First-principles data

Formula & Space group & Case & Method & Result \\
\hline
monoclinic Ca$_6$Si$_2$O & P2$_1$/c, #14 & O self-interstitial & the study of a defect (r²SCAN, against HSE06's band edges) & defect formation enthalpy at mid-gap E$_F$ under the growth conditions most favourable to the defect -0.48 eV; interstitial E$_f$ at E$_F$ = E$_g$/2 (elemental chemical potential) -7.05 eV \\
hexagonal TaNi$_6$Al & P6$_3$/mmc, #194 & - & DFT-r2SCAN & elastic shear modulus 108 GPa; E 280 GPa \\
Mo11NiSi24 & P1 & (1-10) surface, no spin & DFT-r2SCAN & surface energy 1.8 J/m^2 \\
rhombohedral Zr$_4$O & R$\bar{3}$, #148 & - & DFT-r2SCAN & bulk modulus B$_0$ 127 GPa \\
monoclinic Ca$_2$AgSbO$_6$ & P2$_1$/c, #14 & - & DFT-r2SCAN & elastic shear modulus 48 GPa; E 126 GPa \\
(0001) rhombohedral Ge$_2$Te$_3$ surface & R$\bar{3}$m, #166 & - & r²SCAN+rVV10 & work function 5.0 eV \\
tetragonal Mg$_2$IrAg & P4/mmm, #123 & - & r²SCAN+rVV10 & cell volume per atom 16 Å3/atom \\
Ta3W2Os & Cmmm & - & DFT-r2SCAN & bulk modulus B$_0$ 277 GPa \\
PbPt2O4 & P-1 & - & DFT-r2SCAN & density 11.77 g cm⁻³; signed distance to the hull of all other phases (positive above) -48 meV atom⁻¹; atomization energy per atom 4.51 eV/atom; electronic DOS g(E$_F$) 0.35 per eV per atom \\
(102) orthorhombic AgZnAl surface & Amm2, #38 & - & learned potential, on a structure that it relaxed and DFT didn't & CO adsorption energy E$_{ads}$ by machine-learned force field (MLFF-optimised geometry, not re-optimised with DFT) -0.32 eV \\
(100) monoclinic Cr$_3$Ir$_7$ surface & C2/m, #12 & - & DFT-r2SCAN & surface energy 2.8 J/m^2 \\
SrGe2P2 & P42mc & - & r²SCAN+rVV10 & elastic shear modulus 33 GPa; E 83 GPa \\